Calculated properties

When iron(III) fluoride (FeF3) (Cmcm, #63) is calculated with r2SCAN+U, the modulus of rigidity is 37 GPa and the modulus of elasticity in tension is 92 GPa.
When YMgZrN3 (C2/m, #12) is calculated with r²SCAN, the modulus of rigidity is 123 GPa and the modulus of elasticity in tension is 301 GPa.
When orthorhombic erbium manganite is calculated with r2SCAN+U, the modulus of rigidity is 80 GPa and the modulus of elasticity in tension is 209 GPa.
When tellurium dioxide (TeO2) (P21/c, #14) is calculated with r2SCAN+D4, the modulus of rigidity is 66 GPa and the modulus of elasticity in tension is 169 GPa. Measurements on TeO2 (amorphous) find a shear modulus of 20.6 GPa (298 K, ultrasonic) and a Young's modulus of 50.7 GPa (298 K, ultrasonic).
When BaIn2Ge6As2 (P-3m1, #164) is calculated with r²SCAN, the modulus of rigidity is 41 GPa and the modulus of elasticity in tension is 99 GPa.
We ran r²SCAN on BeB9O13(OH)3 (P1) and found that its modulus of rigidity is 140 GPa and its modulus of elasticity in tension is 319 GPa.
When VPdGe (Pnma, #62) is calculated with PBEsol, the modulus of rigidity is 68 GPa and the modulus of elasticity in tension is 178 GPa.
We ran r²SCAN on V6InSn (P4/mmm, #123) and found that its modulus of rigidity is 54 GPa and its modulus of elasticity in tension is 143 GPa.
When silver gallium sulfide (AgGaS2) (Fd-3m, #227) is calculated with r²SCAN, the modulus of rigidity is 37 GPa and the modulus of elasticity in tension is 98 GPa. As measured, AgGaS2 (I-42d) has a shear modulus of 19 GPa and a Young's modulus of 52 GPa.
When PdPt9 (P4/m, #83) is calculated with r²SCAN, the modulus of rigidity is 58 GPa and the modulus of elasticity in tension is 161 GPa.
We ran r2SCAN+U+rVV10 on Mn2FeWO6 (P1) and found that its modulus of rigidity is 54 GPa and its modulus of elasticity in tension is 146 GPa.
We ran r²SCAN on Ti7V6N12 (R-3, #148) and found that its modulus of rigidity is 187 GPa and its modulus of elasticity in tension is 440 GPa.
We ran r²SCAN on Th3Ga2S2 (R-3m, #166) and found that its modulus of rigidity is 53 GPa and its modulus of elasticity in tension is 137 GPa.
We ran r²SCAN on Fe2CoSn (Cmcm, #63) and found that its modulus of rigidity is 57 GPa and its modulus of elasticity in tension is 148 GPa.
When Mg3MnVO5 (Cm, #8) is calculated with r2SCAN+U, the modulus of rigidity is 112 GPa and the modulus of elasticity in tension is 275 GPa.
We ran r2SCAN+U on Mg3Mn2O5 (I4/mmm, #139) and found that its modulus of rigidity is 97 GPa and its modulus of elasticity in tension is 243 GPa.
We ran r²SCAN on Zr2Ge (Fddd, #70) and found that its modulus of rigidity is 89.3 GPa and its modulus of elasticity in tension is 217 GPa.
When CuCo2O3 (R3m, #160) is calculated with r2SCAN+U, the modulus of rigidity is 55 GPa and the modulus of elasticity in tension is 146 GPa.
When AgZn2InSe4 (P3m1, #156) is calculated with r2SCAN+rVV10, the modulus of rigidity is 19 GPa and the modulus of elasticity in tension is 52 GPa.
We ran r2SCAN+U on Ba2CuTaO6 (Fm-3m) and found that its modulus of rigidity is 87 GPa and its modulus of elasticity in tension is 218 GPa.
When Mg3NiO4 (I4/mmm) is calculated with PBEsol, the modulus of rigidity is 117 GPa and the modulus of elasticity in tension is 287 GPa.
We ran PBEsol on scheelite holmium orthovanadate and found that its modulus of rigidity is 63 GPa and its modulus of elasticity in tension is 168 GPa.
When monoclinic Cu2GeS3 (Cc) is calculated with r²SCAN, the modulus of rigidity is 37 GPa and the modulus of elasticity in tension is 96 GPa.
We ran r²SCAN on K2PtAs2 (Cmcm, #63) and found that its modulus of rigidity is 12 GPa and its modulus of elasticity in tension is 31 GPa.